Formula  Symmetry  Theory  Result
triclinic C₆H₁₈HgMnN₄Sb₂Se₅  P1̄  r2SCAN+rVV10  nearest neighbours (N–H) 1.02 Å; nearest neighbours (H–C) 1.09 Å; nearest neighbours (N–C) 1.47 Å; nearest neighbours (N–Mn) 2.16 Å; nearest neighbours (Sb–Se) 2.56 Å; nearest neighbours (Mn–Se) 2.59 Å
orthorhombic Ni₈AlAs₂  Immm  r2SCAN  nearest neighbours (Ni–As) 2.36 Å; nearest neighbours (Ni–Al) 2.44 Å